Calculated properties

Formula; Symmetry; System; Method; Remark; Result
silicon(IV) oxide; C222₁, #20; point defect B_Si; r2SCAN with HSE06 band edges; further charges may be stable; "transition level above valence band (0/-1) 3.10 eV; transition level below conduction band (0/-1) 4.38 eV"
monoclinic HfO2; P21/c; N on O's site next to Y on Hf's site; HSE; -; "binding energy (positive if they attract) (Fermi level at mid-gap) -0.42 eV; binding energy (positive if they attract) (Fermi level at the conduction band's bottom) -0.42 eV; binding energy (positive if they attract) (between neutral defects) 1.59 eV"
strontium orthogermanate; P2₁/c, #14; point defect N_O, site multiplicity 4, Wyckoff letter e, coordinates 0.28 0.52 0.06; r2SCAN with HSE06 band edges; -; "transition level above valence band (0/-1) 3.04 eV; transition level below conduction band (0/-1) 2.48 eV"
CdIn4P4Se; R3m; (01-120) surface, ending in CdIn4P4Se over CdIn4P4Se, from the bulk band edges; r2SCAN+rVV10; -; electron affinity 4.50 eV
Mg₂CdS₃; Fdd2, #43; interstitial Mg diffusion, ion charge: 2, path: the easiest; HSE06 on a learned potential's paths; -; migration barrier 0.98 eV
Ca₄As₃; Pbam, #55; point defect Sn_As, Wyckoff 4f, x = 0, y = 0.5, z = 0.12; r2SCAN+rVV10 with HSE06 band edges; further charges may be stable; "transition level above valence band (0/-1) 0.22 eV; transition level below conduction band (0/-1) 0.91 eV"
SrMnSb₂(100); P4/nmm, #129; top layer SrMnSb₂, then SrMnSb₂; r2SCAN+rVV10; -; surface energy 0.83 J/m²
SrCa₃Sn₂(011); Pmc2₁, #26; top layer Ca, then Sn and Ca, from the bulk band edges; HSE; -; ionization potential 2.97 eV